| Formula | Symmetry | Method | Maximum local moment m_max [μ_B] | Spontaneous magnetization [T] | Energy advantage of parallel spin alignment over the best alternative arrangement [meV per magnetic atom] |
|---|---|---|---|---|---|
| monoclinic TiRuO4 (titanium ruthenium oxide) | P2_1/c, no. 14 | r2SCAN+U | 0.98 | 0.00 | -166.4 |
| orthorhombic Ni2O3 (nickel oxide) | Fddd, no. 70 | r2SCAN+U | 1.63 | 0.00 | -11 |